{"formula": "Ga2Al3BAs6", "sg": "Cm, no. 8", "xc": "GFN1-xTB (tight binding)", "remark": "without LO-TO splitting", "highest optical phonon frequency at Γ [1/cm]": 504}
{"formula": "MgMn4Se2Te3", "sg": "I-4m2", "xc": "PBEsol", "heat of formation [eV atom⁻¹]": -0.17}